Calculated properties

Within DFT (r2SCAN), substitutional Zn on Mo sites at the (112)[1$\bar{1}$0] symmetric tilt grain boundary of C11b-MoSi$_{2}$ (one solute atom per 0.82 nm²) (remark: not checked against measurements) is found to have a surface segregation energy from a substitutional site in bulk MoSi$_{2}$, solute at its most stable site on either fracture surface (negative if bound) of -3.22 eV.